According to LAK on r2SCAN geometries, a Ga atom (bonded to 4 O; 3.48 Å from the defect) at an O vacancy (charge +2; the missing O was bonded to 3 Ga; nearest metals Ga at 1.8 Å, Ga at 2.0 Å, Ga at 2.3 Å, Ga at 2.5 Å and Ga at 3.2 Å) in a-In-Ga-O (cation ratio In:Ga = 1:5) (remark: such values missed their lab check; a learned potential made the glass; includes a lasting rearrangement of the glass) has a NQCC C_Q for Ga-71 of 21.6 MHz.
According to r2SCAN + transition-state theory, interstitial H in amorphous In-W-Zn oxide (In:W:Zn = 3:1:2) (155-atom sample no. 3) (remark: a learned potential made the glass; the activation energy is too high, to judge by measurements on In-Ga-Zn oxides) has a log10 of the defect diffusion coefficient in cm²/s for charge state +1 at 100 °C of -18.1, a log10 of the defect diffusion coefficient in cm²/s for charge state +1 at 200 °C of -14.6, a log10 of the defect diffusion coefficient in cm²/s for charge state +1 at 300 °C of -12.4 and a log10 of the defect diffusion coefficient in cm²/s for charge state +1 at 400 °C of -10.8.
According to hybrid DFT (HSE06), Ni_La in hexagonal La₂O₃ in P3̄m1 (net spin 6 μB at charge +3 and 5 μB at charge +2) (remark: the same atoms are lower as another defect; the spin is unsure; the host also self-traps holes; such energies were too low in their lab check) has an E_abs for hole photoemission to the valence band from q = +3 (vertical) of 1.60 eV.
According to r2SCAN+rVV10//rev-vdW-DF2, the reaction Ir(EtCp)(cod)* → Ir(cod)* + (EtCp)* on Ir(100) (cod: 1,5-cyclooctadiene) (remark: this method puts whole depositions too far uphill) has a reaction energy with each species adsorbed separately of -4.26 eV.
According to r2SCAN on HSE06 geometries, Si_C-Cᵢ in cubic diamond (C) (charge +1, spin 1/2, about Cs symmetry, nucleus: C with 4 C at 1.48 to 1.58 Å, 2.18 Å from the atom with the most spin, mean of 2 alike) (remark: in a test radical the isotropic part was over 25% off the all-electron value) has a carbon-13 contact hyperfine coupling of 28.8 MHz and a ¹³C anisotropic hyperfine parameter b (A∥ = a + 2b) of 2.55 MHz.
According to HSE06-D3(BJ)//r2SCAN+rVV10, the reaction SiH4(g) → SiH3* + H* (dissociative adsorption; SiH3 goes to the As atom and H to the In atom) at a threefold atom at the trench's edge and the dimer atom that it bears (bare In and bare As) on clean InAs(001)-β2(2×4) (2.96 nm² cell) (remark: not checked against measurements) has a ΔE_ads before reaction (negative if bound) of -0.50 eV and an energy of the product relative to the separated reactants of -0.61 eV.
At the rev-vdW-DF2 level, the band of the O-H stretch of hydrogen-bonded OH bonded to Al and Hf (one mode per cell) at the reacting site after the step O-H* + Hf(NMe2)4 → O-Hf(NMe2)3* + HNMe2 on AlN(101̄0) fully covered with Al–OH and N–H groups (one adsorbate per top-layer Al or N) (0.9 nm² cell) (remark: the product may have lower forms) shows a harmonic frequency of 3387 1/cm.
According to hybrid DFT (HSE06), an O vacancy near the interface of HfO2 on GaN(0001) (0.8 Å into the amorphous HfO2 from interface 1, the Ga face, (0001), of GaN against HfO2) (remark: one site in one model; a metastable level; includes a wider rearrangement of the stack; a lower structure may be missing; this method missed its lab check) has a +2/+1 CTL relative to the GaN VBM of 2.02 eV.
At the PBEsol on HSE06 geometries level, C_O-Mg_Hf in monoclinic HfO₂ in P2₁/c (charge -1, spin 1/2, on the O site with 3 Hf at a mean 2.08 Å, about C1 symmetry, nucleus: O with 4 Hf at 2.15 to 2.22 Å, 2.65 Å from the atom with the most spin) (remark: this charge is never the stable one; the sign means little, as η is near 1) shows an oxygen-17 quadrupole coupling constant (QCC) of 0.92 MHz.
According to rev-vdW-DF2//r2SCAN+rVV10, the etch step (*O)SiF3 + CHF3(g) → *OCHF2 + SiF4(g) (CHF3 breaking the last Si-O back bond; once the site has reacted with 1 HF) on α-quartz SiO2(0001) with 9.7 F per nm² (1.44 nm² cell) (remark: not checked against measurements) has an E_rxn (non-interacting products minus non-interacting reactants) of 0.00 eV.
At the RPBE//rev-vdW-DF2 level, Ru(Me-amd)2(CO)2 adsorbed on Al/Ru-terminated RuAl(110) (Me-amd: N,N'-dimethylacetamidinate) (remark: the same calculation in rev-vdW-DF2 missed its lab check; some starts fell apart, so it may be short-lived) shows an adsorbate binding energy (negative = attractive) of -0.65 eV and an E_form (ref. Ru(s), CH₄(g), NH₃(g), H₂O(g), H₂(g)) of 14.60 eV.
According to harmonic transition-state theory on r2SCAN+rVV10//rev-vdW-DF2, Si₃H₈(a) → SiH₃SiHSiH₃(a) + H(a) on Si-terminated t-MoSi₂(112) predosed to a coverage of 5.6 I atoms/nm² (1.24 nm² cell) (remark: the same calculation in rev-vdW-DF2 missed its lab check on clean surfaces' barriers; the surface itself rearranges; the barrier may be far too high, as the path may not begin at the reactant's lowest pose; the layer rearranges into a higher form than its reference, and a lower one may exist; the search may have missed a lower arrangement of the layer) has a log10(kf/s⁻¹) at 200 °C of -0.8, a log10(kf/s⁻¹) at 300 °C of 1.4 and a log10(kf/s⁻¹) at 400 °C of 3.0.